Computed values

PtSSe over SnS2 (S, Pt and Se planes from the bottom up) under AbC AbC-to-AbC BcA sliding, stacking order: bottom → top, anions: uppercase, in-plane lattices: strained to match by LDA (remark: not checked against measurements) -> maximum interlayer shear stress for sliding out of AbC AbC stacking 918 MPa
a bilayer of GaSe-type Ga2SeTe (Te-Ga-Ga-Se from the bottom) on GaSe-type Ga2SeTe (Se-Ga-Ga-Te from the bottom) sliding from AbbA BaaB to AbbA CbbC stacking, sites lettered from the bottom, anions in capitals by r²SCAN+rVV10 (remark: not checked against measurements; the shear stress is rough) -> peak interlayer shear stress (out of AbbA BaaB stacking) 289 MPa
bilayer of GaSe-type GaInS2 (S-In-Ga-S from the bottom) on HfSe2 sliding from AbC AccA to AbC BaaB stacking, stacking order: bottom → top, anions: uppercase, in-plane lattices: strained to match by LDA (remark: not checked against measurements) -> peak sliding shear stress from AbC AccA stacking 420 MPa